Computed values

When the reaction O-H* + O-GaMe2* → (O)2GaMe* + CH4 (later ligand exchange; following O-H* + GaMe3 → O-GaMe2* + CH4; the grafted Ga is bonded to one O and one OH of the surface) on non-crystalline SiO2 with 4.1 surface OH per nm² (cell cross-section 1.45 nm² parallel to the surface) is calculated with r²SCAN+rVV10 (remark: this method missed its lab check on barriers; one patch of a glass that a learned potential made), the activation energy E_a is 1.25 eV and the reverse activation energy from the adsorbed products is 1.47 eV.
We ran optB88-vdW//r²SCAN+rVV10 on the reaction Si-H* + SiCl4 → Si-Cl* + SiHCl3 on H-capped silicon (100)-(2×1) surface, one H on each atom of the dimers (cell footprint 1.18 nm²) (remark: r2SCAN+rVV10 missed its lab check on barriers) and found that its surface reaction barrier starting from the adsorbed state is 1.56 eV and its transition-state energy relative to the separated reactants is 1.13 eV.